DFT results

Calculations on transport of a substitutional Ti atom with an accompanying vacancy on the Ru sublattice along the Σ3 (111)[1-10] symmetric tilt grain boundary of CsCl-prototype RuAl with DFT-PBEsol (remark: not checked against measurements; the defect's lowest form includes an antisite, and might come apart; not relaxed in its magnetic state) yield a segregation energy of the defect from the RuAl lattice interior (negative = trapped at the boundary) of -1.32 eV.